Calculated properties

## α-cristobalite SiO2(101) with a single-silanol density of 4.9 nm⁻², band of the rock of CH3 bonded to Si (mixed with the antisymmetric Si-C stretch of CH3 bonded to Si; the 3rd highest in wavenumber of 3 such; one mode per cell) at the reacting site after the step O-H* + SiMe3(OMe) → O-SiMe2(OMe)* + CH4, 1.6 nm² cell
GGA-PBEsol results
remark: not checked against measurements; the product may have lower forms; less sure, as it couples to atoms that were held; rough, from few k-points
integrated IR absorption intensity per cell, summed over both in-plane polarisations: 14 km/mol